Simulation summary

1. C₃H₄O₃²⁻ dissolved in water, singlet; ligand, in any protonation state: L-lactate: ωB97M-V/SMD//B3LYP-D4 with no outer waters E_HOMO -7.913 eV, E(LUMO) (may correspond to a diffuse state) 1.286 eV, continuum solvation energy -985.1 kJ mol⁻¹, μ (center-of-mass origin) 6.40 D